First-principles data

tantalum niobium nitride (TaNb₄N₅) (R3̄m, #166)
functional: MACE-MPA-0 (machine-learned potential)
remark: without LO-TO splitting
highest-frequency Γ mode without LO–TO splitting: 462 cm^-1

beryllium copper gallium sulfide (BeCuGaS₃) (Cc, #9)
functional: MACE-MPA-0+D3(BJ) (machine-learned potential)
remark: without LO-TO splitting
highest-frequency Γ mode without LO–TO splitting: 545 cm^-1

Cd6 Mg2 Se5 Te3 (P3m1, #156)
functional: PET-OMAD-S (machine-learned potential)
remark: without LO-TO splitting
highest-frequency Γ mode without LO–TO splitting: 298 cm^-1

Ni-Mg compound Ni₇Mg (Fm3̄m, #225)
functional: MACE-MPA-0 (machine-learned potential)
remark: without LO-TO splitting
highest-frequency Γ mode without LO–TO splitting: 353 cm^-1

C₁₆H₂₂Br₆F₂N₂Pb (P1̄, #2)
functional: rVV10
remark: without LO-TO splitting
highest-frequency Γ mode without LO–TO splitting: 3178 cm^-1

BaAl2S4 (I422)
functional: PET-MAD-S 1.6 (machine-learned potential)
remark: without LO-TO splitting
highest-frequency Γ mode without LO–TO splitting: 519 cm^-1

Ca1 O6 Se1 Si1 (P312, #149)
functional: SevenNet-l3i5 (machine-learned potential)
remark: without LO-TO splitting
highest-frequency Γ mode without LO–TO splitting: 725 cm^-1

V5Ru (P4/mmm)
functional: SevenNet-0 (machine-learned potential)
remark: without LO-TO splitting
highest-frequency Γ mode without LO–TO splitting: 267 cm^-1

M-carbon (C) (C2/m, #12)
functional: r2SCAN meta-GGA
remark: without LO-TO splitting
highest-frequency Γ mode without LO–TO splitting: 1409 cm^-1
experimental value: C (diamond, Fd-3m): highest zone-centre phonon 1332 cm⁻¹ (single crystal, Raman)

Rh-Ni compound RhNi₇ (Fm3̄m, #225)
functional: PET-OMat-S (machine-learned potential)
remark: without LO-TO splitting
highest-frequency Γ mode without LO–TO splitting: 299 cm^-1

sodium chromium telluride (NaCrTe₂) (R3̄m, #166)
functional: GGA-PBEsol
remark: without LO-TO splitting
highest-frequency Γ mode without LO–TO splitting: 239 cm^-1

lead tin selenide (PbSn₂Se₃) (P3̄m1, #164)
functional: PET-OMat-S (machine-learned potential)
remark: without LO-TO splitting
highest-frequency Γ mode without LO–TO splitting: 151 cm^-1

calcium tungsten oxide (Ca₃W₂O₇) (I4/mmm, #139)
functional: CHGNet 0.3.0 (machine-learned potential)
remark: without LO-TO splitting
highest-frequency Γ mode without LO–TO splitting: 595 cm^-1

InGa2Se3 (C2/m)
functional: PET-OMAD-S+D3(BJ) (machine-learned potential)
remark: without LO-TO splitting
highest-frequency Γ mode without LO–TO splitting: 277 cm^-1

Ni-Cu compound NiCu₇ (I4/mmm, #139)
functional: MACE-MPA-0 (machine-learned potential)
remark: without LO-TO splitting
highest-frequency Γ mode without LO–TO splitting: 239 cm^-1

Hf-Os-Al compound Hf₂OsAl₃ (P6₃/mmc, #194)
functional: optPBE-vdW
remark: without LO-TO splitting
highest-frequency Γ mode without LO–TO splitting: 491 cm^-1

Ca-Co-Pt compound Ca₂CoPt₃ (R3̄m, #166)
functional: GGA-PBEsol
remark: not the ground state; without LO-TO splitting
highest-frequency Γ mode without LO–TO splitting: 244 cm^-1

lanthanum palladium arsenide (LaPdAs) (P6̄m2, #187)
functional: PET-MAD-S 1.6 (machine-learned potential)
remark: without LO-TO splitting
highest-frequency Γ mode without LO–TO splitting: 203 cm^-1

Fe-Ni compound Fe₅Ni₇ (C2/m, #12)
functional: MEAM (force field)
remark: without LO-TO splitting
highest-frequency Γ mode without LO–TO splitting: 287 cm^-1

Bi1 Ge1 Li1 Te3 (P3m1, #156)
functional: GAM
remark: without LO-TO splitting
highest-frequency Γ mode without LO–TO splitting: 199 cm^-1

Nb-Mn-Ru compound Nb₄MnRu (Pmmn, #59)
functional: PET-OMat-S (machine-learned potential)
remark: without LO-TO splitting
highest-frequency Γ mode without LO–TO splitting: 273 cm^-1

cadmium zinc selenide (CdZnSe₂) (P3m1, #156), -1.2% biaxial strain in the (0001) plane
functional: PET-OMat-S+D3(BJ) (machine-learned potential)
remark: without LO-TO splitting
highest-frequency Γ mode without LO–TO splitting: 216 cm^-1

Au-Pb-Ga compound Au₂PbGa₂ (P6₃/mmc, #194)
functional: MACE-MPA-0 (machine-learned potential)
remark: without LO-TO splitting
highest-frequency Γ mode without LO–TO splitting: 136 cm^-1

Dy3Zn3Si2Ge (P-62m)
functional: MACE-MPA-0 (machine-learned potential)
remark: without LO-TO splitting
highest-frequency Γ mode without LO–TO splitting: 257 cm^-1